Computed values

We ran r²SCAN on r²SCAN+rVV10 geometries on a surface W atom (bonded to 10 W, and to Cl and Ti of the adsorbate; 0.1 Å above the adsorbate-free surface's top heavy atom; one of 3 alike) beside the adsorbed product of the step TiCl4 → TiCl3* + Cl* on bare W(110) surface (adsorbed at a surface density of 0.88 × 10¹⁴ per cm²) (remark: the product may have lower forms) and found that its Bader effective charge of tungsten in the ground state is 0.14 e, its final-state partial charge on W from Bader analysis, including the charge of the core hole is -0.45 e and its range of initial-state W 4f7/2 core-level shifts among like atoms (max − min) is 0.08 eV.